compound	symmetry	theory	density of states within about 0.2 eV of the Fermi energy [states/eV per atom]	Drude plasma energy ħω_p averaged over directions [eV]	free-carrier plasma energy in the ab plane [eV]	Drude plasma energy ħω_p along the c axis [eV]	(ρλ)_avg over directions [10⁻¹⁶ Ω m²]	ab-plane ρ × λ [10⁻¹⁶ Ω m²]
BaCuGe3	No. 107	DFT (PBEsol)	0.210	4.885	5.782	2.176	21.17	15.40